Calculated properties

| Crystal | Functional | Remark | Activation barrier from reactants adsorbed at infinite separation [eV] |
|---|---|---|---|
| reaction Mo(CH3)Cp2Cl* + H* → MoCp2Cl* + CH4* on Mo(110) | RPBE//rev-vdW-DF2 | the barrier may be far too high, as the path may not begin at the reactant's lowest pose | 2.24 |